Computed values

r2SCAN meta-GGA gives Pd3NiZn2(010) surface (#65) (19.0 Å film) a net moment of 0.15 μB per atom.
HSE06 hybrid DFT gives Ni4Au2Cu3 (#12) a net moment of 0.42 μB per atom.